According to r²SCAN, the (010) face of yttrium aluminum oxide (Y3AlO6) (space group #36) (top layer 2 O, then O) has a surface energy of 1.96 J/m².

According to r²SCAN, the (0001) face of barium zirconium vanadium oxide (BaZrV2O8) (space group #164) (top layer a half-occupied layer of Ba, then O) has a surface energy of 0.54 J/m².

According to r²SCAN, the (110) surface of Mg2ZnMoN4 (space group I-42m) (ending in half a plane of Mg over N, from the bulk band edges) has an electron affinity of 3.70 eV.

According to r²SCAN, the (001) surface of Sc4Pd3Zn (space group P4/mmm) (ending in Pd over Sc and Zn) has a work function of 4.15 eV.

At the HSE06 level, O_i in PbAs2O6 (space group #162) (remark: further charges may be stable) shows a transition level above valence band (+1/0) of 0.36 eV, a transition level below conduction band (+1/0) of 3.50 eV, a transition level above valence band (0/-2) of 2.35 eV and a transition level below conduction band (0/-2) of 1.51 eV.

According to r²SCAN, the (001) face of ordered Sc0.125Al0.875N (space group #8) (top layer ScAlN2, then Al2N2, from the bulk band edges) has an ionization energy of 4.64 eV.

According to r²SCAN, a random alloy of Sn0.881Zr0.119O2 (space group P42/mnm) has a volume of 12.2 Å³ per atom.

According to r2SCAN with HSE06 band edges, Cu on Pd's site in CuPdSbS3 (space group P212121) has a transition level above valence band (0/-1) of 1.05 eV and a transition level below conduction band (0/-1) of 0.29 eV.

According to r2SCAN+rVV10 with HSE06 band edges, Va_Cu in rubidium copper tantalum selenide (Rb2CuTaSe4) (space group #70) (in the growth that favours it most) (remark: further charges may be stable) has a formation energy with Fermi level at valence band top (charge +1) of 0.97 eV, a formation energy with Fermi level at valence band top (charge 0) of 0.91 eV and a formation energy with Fermi level at valence band top (charge -1) of 1.55 eV.

According to r²SCAN, the (10-10) surface of LaPtIn (space group P-62m) (ending in half a plane of LaPtIn over In) has a tensile surface stress averaged over directions of 1.1 N/m.

At the r2SCAN+rVV10 level, a substitutionally disordered alloy of Ge0.107Sn0.893S (space group #62) shows a mixing energy of 2.4 meV/atom, an interaction parameter of 0.050 eV per shared site, a density of 5.00 g/cm³ and a volume above Vegard's law of 0.2 %.

According to HSE06, C10H8CoN14 (space group #15) has a computed layer band gap of 3.35 eV.

At the r²SCAN level, the (001) face of bismuth nickel oxide (Bi2NiO6) (space group #136) (top layer a half-occupied layer of NiO2, then BiO2) shows a tensile surface stress averaged over directions of -0.8 N/m.

According to r2SCAN+rVV10 with HSE06 band edges, interstitial H in BiGeTe3 (space group P-31m) (in the growth that favours it most) has a formation energy with Fermi level at valence band top (charge +1) of 1.32 eV and a formation energy with Fermi level at valence band top (charge -1) of 1.96 eV.

At the r2SCAN+rVV10 level, the (10-10) face of barium gold arsenide (BaAuAs) (space group #194) (top layer a half-occupied layer of Ba, then AuAs) shows a surface energy of 1.08 J/m².

According to r²SCAN, the (110) face of VSbO4 (vanadium antimonate) (space group #109) (top layer 2 O, then VSb, from the bulk band edges) has an ionization energy of 5.97 eV.

According to HSE06, the (0001) face of fluoralforsite (barium fluoride phosphate) (top layer a half-occupied layer of Ba, then 3 O, from the bulk band edges) has an ionization energy of 6.05 eV.

At the r²SCAN level, the (01-12) face of SrAl2O7B2 (space group #167) (top layer a half-occupied layer of O, then a half-occupied layer of Sr, a half-occupied layer of O and B) shows an outer atoms move out from slab middle (O) of -0.08 Å.

At the HSE06 level, the Al_Si–Al_Si center in c-silicon shows a transition level above valence band (0/-1) of 0.46 eV, a transition level below conduction band (0/-1) of 0.68 eV, a transition level above valence band (-1/-2) of 1.04 eV and a transition level below conduction band (-1/-2) of 0.10 eV.

At the r²SCAN level, a neutral P vacancy in NaIr2P2 (space group I4/mmm) (P-rich) shows a formation energy of 1.72 eV.

At the r2SCAN+U+rVV10 level, the (121) surface of In2Cr3F8 (space group P-1) (ending in 4 F over InCr, from the bulk band edges) shows an electron affinity of 3.00 eV.

At the HSE06 level, the F_S–Nb_Mo center in 2H-molybdenum disulphide (space group #194) shows a transition level above valence band (0/-1) of 1.06 eV and a transition level below conduction band (0/-1) of 0.38 eV.

At the HSE06 level, the Ga_Sn–Va_O center in tetragonal tin monoxide shows a binding energy (positive if they attract) (Ga_Sn(-1) + v_O(+2) → Ga_Sn–v_O(+1)) of 0.71 eV and a binding energy (positive if they attract) (Ga_Sn(-1) + v_O(0) → Ga_Sn–v_O(-1)) of 0.17 eV.

According to HSE06, the (10-1) surface of C12H6KN4O2S (space group P21/m) (ending in H over H, C, half a plane of H, C, H, C, CH and N, from the bulk band edges) has an ionization energy of 4.27 eV.